C6H10Cl6N4Sn [P21/c] | r²SCAN+rVV10 shifted to the HSE06 gap | static refractive index n(0): 1.75 | high-frequency dielectric constant: 3.08 | 589 nm refractive index: 1.79 | optical anisotropy Δn in the long-wavelength limit: 0.146 | 589 nm birefringence: 0.158 | Abbe value: 32
Ba1 Ce1 Se4 Tl2 [P2/m] | r²SCAN+rVV10 | n(Ce 4f) per atom summed over filled states: 1.0 | centre of gravity of the occupied Ce 4f states with respect to the top of the valence band: -1.20 eV | n(Se 4p) per atom summed over filled states: 4.7 | centre of gravity of the occupied Se 4p states with respect to the top of the valence band: -1.98 eV
Pd1 Se3 Si1 [C2/m] | HSE06 | theoretical smallest direct gap: 2.09 eV | theoretical band gap with SOC: 1.82 eV
TaPt9Sn2 [P4/mmm] | r2SCAN | mean Bader charge on tantalum atoms: 1.90 e | mean Bader charge on platinum atoms: -0.47 e | mean Bader charge on tin atoms: 1.17 e
double perovskite Sr2YbRuO6 | r2SCAN | effective hole mass along a direction tilted 10° from the normal to the a–b plane: 8.3 m_0 | mh at 10° to [100]: 21 m_0 | effective hole mass parallel to b: 22 m_0
Cs1 Pd1 Rb1 Se2 [Imm2] | r²SCAN+rVV10 | Pd–Se nearest-neighbor distance: 2.50 angstrom | Rb–Se nearest-neighbor distance: 3.53 angstrom | Cs–Se nearest-neighbor distance: 3.55 angstrom
C14H13F2N3O2S [P-1] | r²SCAN with spin–orbit coupling | electronic band gap at the r2SCAN+SOC level: 2.11 eV
C5H10N2O7P2 [P-1] | r²SCAN+rVV10 | valence-band separation Ev1 − Ev2: 0.07 eV
N2 Ni1 S2 [C2/m] | r²SCAN+rVV10 (remark: elastically unstable) | elastic stiffness C44: -0.8 GPa | elastic stiffness C55: 3.5 GPa | elastic stiffness C66: 35.4 GPa | elastic stiffness C15: 2.7 GPa | elastic stiffness C25: -1.8 GPa | elastic stiffness C35: -1.0 GPa
Mn3GeCl8 [R-3m] | r²SCAN+U+rVV10 shifted to the HSE06 gap | static refractive index n(0): 1.93 | high-frequency dielectric constant: 3.73 | 589 nm refractive index: 1.98 | optical anisotropy Δn in the long-wavelength limit: 0.078 | 589 nm birefringence: 0.087 | Abbe value: 26
B4 V3 [Immm] | r2SCAN (remark: metallic, and in good metals electrons carry most of the heat) | electronic thermal conductivity LσT at 300 K (Wiedemann–Franz): 72 W/m-K | bulk/shear modulus ratio: 1.18 | longitudinal speed of sound: 10.6 km s⁻¹ | transverse speed of sound: 6.72 km s⁻¹ | average sound velocity: 7.39 km s⁻¹ | T_Debye: 1082 K | minimum lattice thermal conductivity: 3.2 W/m-K
C10H14O2 [P21] | r²SCAN+rVV10 | effective hole mass parallel to b: 11 m_0
C4 Na2 O8 Sn1 [C2/c] | HSE06 | theoretical bandgap: 4.10 eV
LaCu9Zn2 [I41/amd] | r2SCAN | ρλ along the worst axis: 17.3 ×10⁻¹⁶ Ω m²
C6H5N3O [P21/c] | HSE06 | theoretical bandgap: 4.15 eV
Ag1 Co1 Se2 [R3m] | r2SCAN | valence-band separation Ev1 − Ev2: 0.00 eV